Calculated properties

At the DFT-PBEsol level, rhombohedral BiIn2GaO6 (bismuth indium gallium oxide) (space group R3) shows a formation energy of -1.55 eV/atom.

At the DFT-PBEsol level, rhombohedral ordered ZnSn0.5Ge0.5O3 (space group R3) shows a formation energy of -1.60 eV/atom.

According to DFT-r2SCAN, MoTaS4 (space group P-6m2) (remark: doubtful: it includes the strain energy of another functional's geometry) has a formation energy of -1.10 eV/atom.

According to DFT-r2SCAN, HfSi (space group Cmmm) (remark: doubtful: it includes the strain energy of another functional's geometry) has a formation energy of -0.44 eV/atom. Experimentally, HfSi (Pnma) has a formation enthalpy of -142 kJ/mol (298 K).

According to MACE-MPA-0 (machine-learned potential), tetragonal TeCl2 (space group P4_2/mnm) (remark: doubtful: it includes the strain energy of another functional's geometry) has a formation energy of -0.45 eV/atom.

According to optB88-vdW, monoclinic ordered Sn0.25Ge0.375Si0.375 (space group Cm) (remark: doubtful: it includes the strain energy of another functional's geometry) has a formation energy of 0.12 eV/atom.

At the DFT-PBE level, ReMoO6 (space group P4212) (remark: doubtful: it includes the strain energy of another functional's geometry) shows a formation energy of -1.74 eV/atom.

At the DFT-PBE level, rhombohedral Lu4Fe3C6 (lutetium iron carbide) (space group R-3m) shows a formation energy of 0.48 eV/atom.

According to RPBE, alpha-MoGe2 has a formation energy of -0.14 eV/atom.

At the PET-MAD-S 1.6 (machine-learned potential) level, rhombohedral ZrTi2Nb2N5 (zirconium titanium niobium nitride) (space group R3m) shows a formation energy of -1.62 eV/atom.

At the DFT-PBEsol level, hexagonal Na2S (sodium sulfide) (space group P6_3/mmc) shows a formation energy of -0.99 eV/atom. In experiments on Na2S (cubic, Fm-3m), the formation enthalpy is -372 kJ/mol (298 K).

At the PW91 level, Cd4HgSe5 (space group R3m) shows a formation energy of -0.57 eV/atom.